| formula | space group | system | method | strain along the (110) plane normal [%] |
|---|---|---|---|---|
| HfZrSi2O8 | I-4m2 | +0.5% biaxial strain in the (110) plane | GGA-PBE | -0.583 |
| chalcopyrite AgInS2 | I-42d | -1% biaxial strain in the (110) plane | r²SCAN | 1.090 |